crystal  space group  system  functional  remark  result
cubic O$_{3}$SrTi  -  Pd dopant on a Sr site  r2SCAN  the spin is unsure  local moment on the Pd atom (charge -1, in its PAW sphere) 0.80 μB
non-crystalline Zr$_{2}$Al$_{2}$O$_{7}$  -  reaction Zr-O + H2 → Zr-H + H-O of one molecule with one Zr-O bond, at one 2.17 Å bond picked as typical, with the attacked Zr bonded to 7 O, and the leaving O to 1 Al and 2 Zr at angles of 97° and 107° to the bond  r2SCAN on r2SCAN+rVV10 geometries  not checked against measurements; a learned potential made the glass; the search is unsure in glasses with a metal  energy of the molecule beside the bond before it reacts (relative to the free gas and the empty glass) 0.66 eV
gaseous BrF  -  name: bromine monofluoride  G0W0@ωB97X-D3(BJ)//ωB97X-D3(BJ)  -  binding energy of occupied level 1 (counted from the highest, with levels of like energy grouped) 11.8 eV; binding energy of occupied level 2 (counted from the highest, with levels of like energy grouped) 16.5 eV; binding energy of occupied level 3 (counted from the highest, with levels of like energy grouped) 17.3 eV
AlCTa$_{2}$  P6$_{3}$/mmc, No. 194  Au dopant on an Al site  PBEsol on r2SCAN geometries  not checked against measurements  solution energy (against bulk Au and bulk Al) 0.32 eV
amorphous In-Zn mixed oxide with a molar In-to-Zn ratio of 1:1  -  In atom (bonded to 5 O and 1 H; to 6 O without the defect; 2.01 Å from the defect) at an O vacancy holding two H (charge +2; as one H on metal and a hydroxyl; the missing O was bonded to 2 In and 2 Zn; nearest metals Zn at 1.9 Å, In at 2.1 Å, Zn at 2.6 Å, In at 3.0 Å and In at 3.6 Å)  r2SCAN  such values missed their lab check, which had only other elements; a learned potential made the glass  quadrupole coupling C_Q of ¹¹⁵In -150 MHz; field-gradient asymmetry η 0.81
Ni(CO)$_{4}$ adsorbed on the mixed aluminum/nickel-terminated (110) face of NiAl already covered with 5.3 CH$_{3}$ species per square nanometer  -  0.94 nm² cell  optB88-vdW//rev-vdW-DF2  the same calculation in rev-vdW-DF2 missed its lab check on clean surfaces  adsorption energy (negative if bound) -1.65 eV; change in adsorption energy from the clean surface (positive if weaker) 0.01 eV
Al$_{3}$Cu$_{2}$  P$\bar{3}$m1, No. 164  randomly distributed Al_Cu substitutional defects, 6.0 per 100 lattice sites, or 15% of the Cu sites  r2SCAN on PBEsol geometries  a cell changed shape, which a film might not allow; it may no longer have this structure  density of states at the Fermi level 0.27 states/(eV atom)
NNb  P$\bar{6}$m2, No. 187  vacancy-mediated migration of Sb, on Nb's site, paired with a vacancy of Nb, rich limits set by the pure elements or spontaneous vacancies, ignoring other compounds  optB86b-vdW on r2SCAN geometries  the same calculation in r2SCAN missed its lab check; diffusion in real samples may be far faster  activation energy of diffusion with equilibrium vacancies (Nb-rich) 6.41 eV; activation energy of diffusion with equilibrium vacancies (N-rich) 3.74 eV
β-Si$_{3}$N$_{4}$(0001) surface bearing 6.0 OH and 6.0 NH per nm², with 1.3 HF per nm² adsorbed  -  removal of one surface atom as NH3(g), 1.50 nm² cell  HSE06//r2SCAN+rVV10  not checked against measurements; a rebuilt layer, which a real surface needn't reach; an upper bound; the starting surface has a lower form  removal energy (at the easiest site found, with any ligands taken from the surface) 0.55 eV
reaction Rh(cyclo[CCH2CH2CHCHCH2CH2CH])(acac)* → Rh(acac)* + cyclo[CCH2CH2CHCHCH2CH2CH]* on Rh(100)  -  acac: acetylacetonate  harmonic transition-state theory on rev-vdW-DF2  this method missed its lab check on barriers; a much lower path may exist; DFT didn't follow the whole path  log10 of the forward rate constant in s⁻¹ (200 °C) -0.7; log10 of the forward rate constant in s⁻¹ (300 °C) 1.9; log10 of the forward rate constant in s⁻¹ (400 °C) 3.7; log10 of the backward rate constant in s⁻¹ (300 °C, per site at unit coverages) 3.3
the reaction Zr(MeCp)2(CH3)* → Zr(MeCp)2* + CH3* on Al-terminated D023-ZrAl3(110)  -  -  rev-vdW-DF2  -  Zr-C distance in the transition state (breaking bond) 3.08 Å; magnitude of the transition state's imaginary frequency (rigid slab) 36 cm-1; net Bader charge on the adsorbate in the transition state -0.25 e; zero-point correction to the forward barrier -0.03 eV
the gas-phase protolysis TiH3I + H2 → TiH4 + HI  -  -  collision-limit rate theory on PW6B95-D3(BJ)//ωB97X-D3(BJ)  the same calculation in ωB97M-V missed its lab check on rates; no saddle was found, and the real rate may be far lower  log10 of an upper bound on the rate constant in cm³ molecule⁻¹ s⁻¹ (100 °C, high-pressure limit) -35.5; log10 of an upper bound on the rate constant in cm³ molecule⁻¹ s⁻¹ (200 °C, high-pressure limit) -29.9; log10 of an upper bound on the rate constant in cm³ molecule⁻¹ s⁻¹ (300 °C, high-pressure limit) -26.3; log10 of an upper bound on the rate constant in cm³ molecule⁻¹ s⁻¹ (400 °C, high-pressure limit) -23.7